{"formula": "a-InGaZnO4", "case": "In atom (bonded to 5 O; 3.68 Å from the defect) at an O vacancy holding one H (charge -1; as H on metal; the missing O was bonded to 3 In and 1 Ga; nearest metals In at 1.6 Å, In at 1.8 Å, In at 2.2 Å, Zn at 3.5 Å and Ga at 3.6 Å)", "xc": "HSE06 on r2SCAN geometries", "remark": "such values missed their lab check, which had only other elements; a learned potential made the glass; metals trap two of the electrons, and in HSE06 such forms are almost never as stable as charge +1", "quadrupole coupling constant C_Q of ¹¹⁵In [MHz]": -131}